Calculated properties

1. ScFe4Ge6 (space group Fmm2): r2SCAN meta-GGA occupation n_3d per Sc atom 1.8, occupied Sc 3d band center relative to the Fermi level -2.32 eV, occupation n_3d per Fe atom 7.0, occupied Fe 3d band center relative to the Fermi level -1.99 eV, occupation n_4s per Ge atom 1.5, occupied Ge 4s band center relative to the Fermi level -8.80 eV